DFT results

1. TlCuCoWO6 (P1, No. 1): r²SCAN+U (remark: the magnetic order is undecided) magnetic moment per atom 0.00 Bohr magnetons per atom
2. CNCl3 (Pnma, No. 62): r²SCAN+D4 magnetic moment per atom 0.00 Bohr magnetons per atom
3. Sr2BiRuO6 (C2/m, No. 12): r²SCAN magnetic moment per atom 0.00 Bohr magnetons per atom
4. Na2MnOsO6 (P21/c, No. 14): r²SCAN magnetic moment per atom 0.15 Bohr magnetons per atom